Calculated properties

| Crystal | Symmetry | Method | Remark | E_form [eV/atom] |
|---|---|---|---|---|
| trigonal Al6P5N | P31m | PBEsol | doubtful: it includes the strain energy of another functional's geometry | -0.66 |
| orthorhombic MgZn3S2Se2 | Fmm2 | LAK | doubtful: it includes the strain energy of another functional's geometry | -1.12 |